First-principles data

gaseous ClOF, name: fluorooxochlorine
functional: ωB97M-V//ωB97X-D3(BJ)
O 2p contribution to the hole orbital after ionisation without geometry relaxation: 62 %
Cl 3p contribution to the hole orbital after ionisation without geometry relaxation: 33 %
root-mean-square radius of the orbital emptied on vertical ionisation: 1.3 angstrom

Co(CO)2(NO) + CH3CH2I → Co(C2H5)I(CO)2(NO) (gas phase, oxidative addition)
functional: r2SCAN-D4//ωB97X-D3(BJ)
remark: the same calculation in ωB97M-V missed its lab check on activation energies; spin-contaminated; backside and radical paths weren't searched
activation enthalpy ΔH‡ at 298 K for the singlet pathway from isolated reactants: 29.1 kJ mol⁻¹

CH3C(CH)NCHCHNC(CH3)CH3 on Al/Ni-terminated NiAl(110)
functional: rev-vdW-DF2
net Bader charge of the adsorbate: -1.53 e
ΔΦ upon adsorption (1 adsorbate per 1.64 nm²): -1.28 eV
highest adsorbate normal-mode frequency (harmonic approximation): 3051 cm^-1

interstitially dissolved O in the subsurface region of RhAl(110) terminated by Al and Rh, least strongly bound atom of the O adlayer (10.6 nm⁻², 8 per cell), lowest-energy site at a depth of 2.15 to 4.3 Å, other adatoms remaining on the surface
functional: RPBE on rescaled rev-vdW-DF2 geometries
remark: the same calculation in rev-vdW-DF2 missed its lab check on pure metals; the layer reconstructs the surface, and other reconstructions may be lower; a whole plane shifted sideways, so it may depend on the slab's size
relative energy (on-surface oxygen taken as zero): 3.75 eV

NH2/NH-terminated β-Si3N4(0001) (6.0 NH2 nm⁻², 6.0 NH nm⁻²), band of the antisymmetric Si-N stretch of NH bonded to two Si (mixed with the rock of NH2 bonded to Si; one mode per cell) at the reacting site after the step N-H* + Hf(NEtMe)4 → N-Hf(NEtMe)3* + HNEtMe, cell area 1.5 nm²
functional: PBEsol
remark: not checked against measurements; the product may have lower forms; rough, from few k-points
absolute IR intensity A per cell (E ∥ surface, both directions summed): 160 km/mol

HF-adsorbed anatase TiO2(101) (2.6 HF/nm², initially bare), 1.16 nm² surface cell
functional: r2SCAN+rVV10
initial-state mean Bader charge of the surface titanium atoms that go on to bond 1 added F: 2.30 e
mean Bader charge of surface Ti bonded to 1 added F, after modification: 2.42 e
average backbond length to O before the modification for surface Ti bound to 1 of the added F (intact backbonds only): 1.912 angstrom
average length of the unbroken Ti–O back bonds after surface modification, for surface Ti atoms with 1 added F attached: 1.976 angstrom

LaZn2 in Imma, No. 74, structure optimized with r2SCAN, axes chosen so that b > c > a
functional: r2SCAN + spin-orbit coupling
ρλ along the a axis at constant λ: 14.2 ×10⁻¹⁶ Ω m²
resistivity–mean free path product for transport along b, constant-λ approximation: 13.6 ×10⁻¹⁶ Ω m²
product of bulk resistivity and electron mean free path for current along c, with constant mean free path: 16.2 ×10⁻¹⁶ Ω m²
ρ_0λ from the directionally averaged conductivity in the constant-mean-free-path approximation: 14.6 ×10⁻¹⁶ Ω m²

amorphous In-Ga-Zn-O (In:Ga:Zn = 1:1:2), Zn atom (bonded to 4 O; 3.95 Å from the defect) at an O vacancy (charge 0; the missing O was bonded to 1 In and 2 Ga; nearest metals Ga at 1.5 Å, Ga at 1.6 Å, In at 2.3 Å, Zn at 3.1 Å and Ga at 3.4 Å)
functional: r²SCAN
remark: not checked against measurements; a learned potential made the glass; with the core hole its sign may differ
Zn 1s binding energy shift in the initial-state approximation, relative to the Zn mean in the pristine film: 0.10 eV
ΔE_B(Zn 1s, initial state) with respect to the same site in the defect-free cell: -0.03 eV

gas-phase dissociation InMe3(PMe3)⁺ → InMe3 + PMe3⁺
functional: ωB97M-V//ωB97X-D3(BJ)
remark: not checked against measurements
ΔE of dissociation at 0 K: 1.28 eV

Ta2N in P-3m1, No. 164, randomly distributed substitutional Cl on N sites, c = 6.1/100 per lattice site, or 18% relative to N sites only
functional: PBEsol
remark: many defects may have changed form on relaxing; not fully relaxed
electronic density of states at the Fermi energy, N(E_F): 0.47 states/(eV atom)

amorphous InGaZnO4 (cooled at 270 K/ps), O atom (bonded to 1 Ga and 2 Zn at 1.84 to 1.97 Å), defect-free, quenched sample 2
functional: HSE06 on r2SCAN geometries
remark: such values missed their lab check; a learned potential made the glass; the sign means little, as η is near 1
¹⁷O QCC (C_Q): 3.65 MHz

H3PO4-mediated Si–N bond breaking with H3O⁺ participation in the Si(NHSiH3)3-NH2 cluster model of SiN_x in aqueous media, 3 extra explicit H2O, [preassociated etchant] = 1 M, associative mechanism
functional: r2SCAN-D4/SMD//B3LYP-D4
remark: this method missed its lab check; in ωB97M-V/SMD it lies below a neighboring minimum, so is no barrier from that side
activation free energy from the separated reactants to the first transition state (Si–O bond formation) at 25 °C: -12.4 kJ mol⁻¹

near-interface V_O, SiO2 on the polar faces of GaN, a-SiO2/GaN(0001) Ga-face, interface 1, 4.4 Å into the a-SiO2, site bonded to 2 Si
functional: HISS
remark: one site in one model; shallow levels aren't counted; the defect moves or rebonds away from this site
charge state stable throughout the band gap of GaN: 2 e

the gas-phase oxidative addition IrCl(CO)3 + H2 → IrH2Cl(CO)3
functional: CCSD(T)//ωB97X-D3(BJ)
remark: the same calculation in ωB97M-V missed its lab check on transition metals' reaction enthalpies
molar reaction enthalpy Δ_rH at T = 298 K: -27.0 kJ mol⁻¹

amorphous In-Ga-Zn-O (In:Ga:Zn = 1:2:1), O atom (bonded to 3 Ga; 2.72 Å from the defect) at an O vacancy (charge 0; the missing O was bonded to 3 Ga; nearest metals Ga at 1.6 Å, Ga at 1.8 Å, Ga at 2.4 Å, Zn at 2.7 Å and Ga at 3.5 Å)
functional: HSE06 on r2SCAN geometries
remark: such values missed their lab check; a learned potential made the glass
¹⁷O QCC (C_Q): 5.63 MHz

monoclinic HfO2, interstitial Cr (Cr(i))
functional: r²SCAN
nearest-neighbour Cr–O distance, charge state +5: 1.74 angstrom
nearest-neighbour Cr–O distance, charge state +4: 1.81 angstrom
nearest-neighbour Cr–O distance, charge state +3: 1.91 angstrom
nearest-neighbour Cr–O distance, charge state +2: 1.93 angstrom
nearest-neighbour Cr–O distance, charge state +1: 1.97 angstrom
nearest-neighbour Cr–O distance, charge state 0: 2.01 angstrom